Calculated properties

Q: What does r²SCAN give for paramontroseite vanadium(IV) oxide?
A: The density of electronic states g(E) within roughly 0.4 eV on either side of the Fermi level is 0.414 states/eV per atom, the spin polarization near the Fermi level is 99.93 % and the largest atomic spin magnetic moment is 0.920 Bohr magnetons.

Task: estimate the r²SCAN+SOC result for a neutral gold self-interstitial (Au_i) in SrAuF4 (I4/mcm, #140) (24-atom cell).
Answer: density of electronic states g(E) within roughly 0.4 eV on either side of the Fermi level 0.297 states/eV per atom

Q: What does PBEsol give for a neutral vacancy on the cobalt sublattice (V_Co) in TaCo4Cu (F-43m, #216) (24-atom cell)?
A: The density of electronic states g(E) within roughly 0.4 eV on either side of the Fermi level is 1.203 states/eV per atom, the spin polarization near the Fermi level is -41.31 %, the total magnetic moment per cell is 11.41 Bohr magnetons and the largest atomic spin magnetic moment is 0.909 Bohr magnetons.

Q: What does HSE12s give for CaIrO3 (Cmcm)?
A: The density of electronic states g(E) within roughly 0.4 eV on either side of the Fermi level is 0.245 states/eV per atom.

Task: estimate the HSE06 result for a neutral vacancy on the palladium sublattice (V_Pd) (next to 6 Au, 3 In and 3 Pd) in Pd4Au3In2 (C2/m, #12) (36-atom cell).
Answer: density of electronic states g(E) within roughly 0.4 eV on either side of the Fermi level 0.268 states/eV per atom

Task: estimate the r²SCAN result for nickel-site manganese (Mn_Ni) in ScNi6Si6 (P-31m, #162) (1 in 18).
Answer: density of electronic states g(E) within roughly 0.4 eV on either side of the Fermi level 0.514 states/eV per atom

Q: What does HSE06 give for a neutral Au vacancy in ZrAuInSn (Pmmm) (32-atom cell)?
A: The density of electronic states g(E) within roughly 0.4 eV on either side of the Fermi level is 0.341 states/eV per atom.

Q: What does PBEsol give for calcium-site barium (Ba_Ca) in CaCu3S3 (R-3, #148) (1 in 8)?
A: The density of electronic states g(E) within roughly 0.4 eV on either side of the Fermi level is 0.626 states/eV per atom.

Q: What does r²SCAN+SOC give for a neutral Cu vacancy (next to 3 Al and 8 Cu) in Ru2Cu7Al3 (P3m1) (36-atom cell)?
A: The density of electronic states g(E) within roughly 0.4 eV on either side of the Fermi level is 0.468 states/eV per atom.

Task: estimate the PBEsol result for Cd substituting for Sb (9-fold site) in Ti2SiSb3 (P-4m2) (1 in 12) (remark: doubtful: the average over energy may be far from the value at the Fermi level itself, and can even change the other way).
Answer: density of electronic states g(E) within roughly 0.4 eV on either side of the Fermi level 0.468 states/eV per atom

Task: estimate the HSE06 result for Ba2Mg3Zn (R-3m).
Answer: density of electronic states g(E) within roughly 0.4 eV on either side of the Fermi level 0.811 states/eV per atom

Q: What does r²SCAN give for Zr2AlC (R-3m)?
A: The density of electronic states g(E) within roughly 0.4 eV on either side of the Fermi level is 0.350 states/eV per atom.

Q: What does HSE06 give for a neutral Ta vacancy (site 2 of 2) in Zr3Ta2Ti3Si8 (Pm) (32-atom cell)?
A: The density of electronic states g(E) within roughly 0.4 eV on either side of the Fermi level is 0.313 states/eV per atom.

Task: estimate the r²SCAN+rVV10 result for chromium-site manganese (Mn_Cr) in HfNbCr4 (F-43m, #216) (1 in 16).
Answer: density of electronic states g(E) within roughly 0.4 eV on either side of the Fermi level 0.729 states/eV per atom

Task: estimate the r²SCAN result for Ca6Mg5Al (C2/m).
Answer: density of electronic states g(E) within roughly 0.4 eV on either side of the Fermi level 0.674 states/eV per atom

Task: estimate the HSE06 result for a neutral vacancy on the oxygen sublattice (V_O) (site 3 of 4) in Ba2Ti5O9 (P4/mmm, #123) (32-atom cell).
Answer: density of electronic states g(E) within roughly 0.4 eV on either side of the Fermi level 0.237 states/eV per atom

Task: estimate the r²SCAN+rVV10 result for zinc-site aluminum (Al_Zn) in Ti2Ir2Co2ZnGa (P-4m2, #115) (1 in 4).
Answer: density of electronic states g(E) within roughly 0.4 eV on either side of the Fermi level 0.336 states/eV per atom, spin polarization near the Fermi level 57.60 %, total magnetic moment per cell 5.44 Bohr magnetons and largest atomic spin magnetic moment 1.173 Bohr magnetons

Task: estimate the r²SCAN+SOC result for a neutral indium antisite on the antimony site (In_Sb) in In3SbSe2 (I4/mmm, #139) (30-atom cell).
Answer: density of electronic states g(E) within roughly 0.4 eV on either side of the Fermi level 0.297 states/eV per atom

Task: estimate the r²SCAN+SOC result for tungsten-site tantalum (Ta_W) in WMoPd4 (P4/mmm, #123) (1 in 9).
Answer: density of electronic states g(E) within roughly 0.4 eV on either side of the Fermi level 0.713 states/eV per atom

Q: What does PBEsol give for Hf3Ti4C2N5 (R3m, #160)?
A: The density of electronic states g(E) within roughly 0.4 eV on either side of the Fermi level is 0.326 states/eV per atom.

Task: estimate the HSE06 result for indium-site silicon (Si_In) (site 3 of 3) in In3Ga3P2Sb4 (Cm, #8) (1 in 9).
Answer: density of electronic states g(E) within roughly 0.4 eV on either side of the Fermi level 0.103 states/eV per atom

Task: estimate the vdW-DF-C09 result for Sn5BiSe6 (C2/m, #12).
Answer: density of electronic states g(E) within roughly 0.4 eV on either side of the Fermi level 0.293 states/eV per atom

Task: estimate the HISS result for a neutral O interstitial in LaGeI (P-3m1) (24-atom cell).
Answer: density of electronic states g(E) within roughly 0.4 eV on either side of the Fermi level 0.177 states/eV per atom

Task: estimate the r²SCAN+SOC result for a neutral vacancy on the nitrogen sublattice (V_N) (site 2 of 4) in ditungsten trinitride (W2N3) (Cm, #8) (30-atom cell).
Answer: density of electronic states g(E) within roughly 0.4 eV on either side of the Fermi level 0.190 states/eV per atom